fragmentation of gaseous WCl₄(NH₂)⁺ to WCl₃(NH₂)⁺ and a neutral Cl atom | ωB97M-V//ωB97X-D3(BJ) (remark: not checked against measurements) | dissociation energy at 0 K 2.19 eV
gas-phase reaction Bi(OtBu)3 + H2O → Bi(OH)(OtBu)2 + tBuOH | transition-state theory on r2SCAN-D4//PBE0-D3(BJ) (remark: not checked against measurements; the barrier from the reactants' complex may be much higher) | log10(k′/s⁻¹), with k′ the pseudo-first-order rate constant at 100 Pa co-reactant and 200 °C 0.5 | log10(k′/s⁻¹), with k′ the pseudo-first-order rate constant at 100 Pa co-reactant and 300 °C 0.7 | log10(k′/s⁻¹), with k′ the pseudo-first-order rate constant at 100 Pa co-reactant and 400 °C 0.8
Pt ad-cluster of 5 atoms on Ir(111), lowest form found, unreacted with the surface | r2SCAN+rVV10 (remark: this method missed its lab check; a larger cell may hold a lower, longer shape) | cluster binding energy per atom vs. separated adatoms on the surface (positive = bound) 0.44 eV | energy required to detach a single atom from the cluster onto the bare surface as an isolated adatom 0.80 eV | ΔE per atom relative to bulk metal 0.50 eV | average binding energy per atom of the supported cluster, free-atom reference (positive = bound) 5.61 eV | binding energy relative to separate adsorbed clusters of 3 and 2 atoms (positive if bound) 0.90 eV
Mg at the Mo/TiN coincidence phase boundary, (110) plane of Mo against the Ti-terminated (111) plane of TiN, one solute atom per 0.98 nm², matched at 14:13 surface cells, rotated by 0.8°, TiN strained by 0.2% and -2.7% | DFT-r2SCAN (remark: this method missed its lab check; an idealized interface, with no sites tried inside the TiN) | Rice-Wang change in work of separation per solute atom, solute on the Mo fracture surface (negative if embrittling) -1.19 eV | W_sep(segregated) − W_sep(clean), solute on the Mo free surface -0.19 J m⁻²
Si(001)/Si₂N₂O interface, Si dangling bond (backed by three Si, a centre of the Pb family) near the interface, 0.8 Å into the Si from interface 1, total charge +1, reaction: among the atoms of Si-H + H in a bond of the channel, a step that breaks Si-H and forms Si-Si and H-H | r2SCAN + harmonic transition-state theory (remark: one path at one site in one model; a more direct path may be much lower; only H's modes are counted; no tunnelling; the same calculation in HSE06 missed its lab check) | forward H/D kinetic isotope effect at 125 °C 1.7 | forward H/D kinetic isotope effect at 400 °C 1.5 | ratio of reverse rate constants for H and D, kr(H)/kr(D), at 125 °C 2.6 | ratio of reverse rate constants for H and D, kr(H)/kr(D), at 400 °C 2.2
monoclinic (P21/c) ZrO₂ with Ga on 12.5% of cation sites and F on 6.25% of anion sites, stress-free, one quasi-random Zr28Ga4O60F4 cell | r2SCAN+rVV10 (remark: not checked against measurements) | energy difference from the polar Pca2_1 phase, E − E(Pca2_1) -25.4 meV per formula unit
indium phosphide (InP), Coᵢ center | r2SCAN+rVV10 | QTAIM charge of the Co atom with the defect in the +2 charge state 0.63 e | QTAIM charge of the Co atom with the defect in the +1 charge state 0.38 e
SiH₃CH₃* → CH₃* + SiH₃* on Si/Ti-terminated Ti₅Si₃(0001) | RPBE//rev-vdW-DF2 (remark: the program warned about an electronic state; it probably has a faster way to split) | apparent activation barrier, referenced to the gas-phase reactant -0.37 eV
aqueous cleavage of the Si-Si bond of SiF-Si across the dimer of a nine-atom cage cut from Si(100) and capped with H (a cluster model of silicon) by water, 3 further explicit waters, in pure water, direct path with no adduct | ωB97M-V/SMD//B3LYP-D4 (remark: this method missed its lab check; a lower path may exist) | Δ‡G at 25 °C (greatest increase from the reactants or any preceding local minimum) 81.9 kJ/mol | per-bond log10 TST rate (rate in s⁻¹) in water alone at T = 25 °C -1.6
gadolinium- and germanium-doped Pca2_1 ZrO₂ with the two dopants on 12.5% and 6.25% of the cation sites respectively and 3.12% of the O sites vacant for charge compensation, stress-free, one quasi-random Zr26Gd4Ge2O62 cell, single domain, axis 1 the long one and 3 along the polarization as counted from fluorite | DFT-PBEsol (remark: not checked against measurements; the polar phase is strongly distorted) | e31 1.41 C/m² | e32 -0.54 C/m² | e15 0.10 C/m² | e24 0.82 C/m²
α-cristobalite SiO₂(101) with 4.9 Q³ silanols/nm², C atom (bonded to 3 H and C; one of 8 alike) of intact adsorbed Hf(OiPr)4, coverage 0.61 per nm² | PBEsol ΔSCF on r2SCAN+rVV10 geometries (remark: not checked against measurements; at best metastable, as a reacted form is lower) | core-level C 1s binding-energy shift (relative to C bonded to 3 H and C in gaseous Hf(OiPr)4) -0.23 eV
gaseous ZnMe(hmds), name: (bis(trimethylsilyl)amido)(methyl)zinc | ωB97X-D3(BJ) | net atomic charge of zinc in the Hirshfeld scheme 0.53 e | Hirshfeld charge of the methyl ligand -0.21 e | Hirshfeld charge on the bis(trimethylsilyl)amido ligand -0.31 e